DFT results

4-atom Nb cluster on the Ta(110) surface, lowest-energy structure found, unreacted with the surface / GGA-PBEsol (remark: the same calculation in r2SCAN+rVV10 missed its lab check; the program warned about an electronic state) / binding energy per atom against free atoms (positive if bound) 7.19 eV